{"compound": "cubic Cu₂ScMg", "space_group": "Fm3̄m", "system": "(111) in-plane biaxial strain of -1%", "method": "hybrid DFT (HSE06)", "lowest zone-center optical phonon frequency (negative if imaginary) [cm⁻¹]": 89.31}
{"compound": "rhombohedral HfTeH₂", "space_group": "R3̄m", "method": "optB88-vdW", "remark": "doubtful: the gap is so narrow that the bands may be inverted", "effective mass of electrons [m0]": 0.44}
{"compound": "rhombohedral Au₂TlSb", "space_group": "R3̄m", "method": "hybrid DFT (HSE06)", "electronic DOS in a window of about ±0.2 eV centered on the Fermi energy [states/eV per atom]": 0.405, "mean carrier speed at the Fermi energy [10⁵ m/s]": 10.89}
{"compound": "triclinic AlGaMgSeSTe₂", "space_group": "P1", "system": "under biaxial strain of +1.5% in the (010) plane, other dimensions fixed", "method": "evGW@r2SCAN", "calculated minimum direct band gap [eV]": 3.524}
{"compound": "tetragonal Fe₃WSi₂", "space_group": "P4/mmm", "system": "+1.5% strain applied along the [100] axis", "method": "revTPSS", "calculated VBM–CBM gap [eV]": 0.00}
{"compound": "cubic InPtMg", "space_group": "F4̄3m", "method": "PET-OMat-S (machine-learned potential)", "lowest zone-center optical phonon frequency (negative if imaginary) [cm⁻¹]": 127.9}
{"compound": "BaAu2P2", "space_group": "I4/mmm", "method": "DFT (PBEsol)", "remark": "without LO-TO splitting", "highest-frequency Γ mode without LO–TO splitting [cm⁻¹]": 339}
{"compound": "monoclinic Y₂Ba₂O₅", "space_group": "C2/m", "system": "-1.5% strain applied along the [100] axis", "method": "BEEF-vdW", "atomic volume [A^3/atom]": 17.8}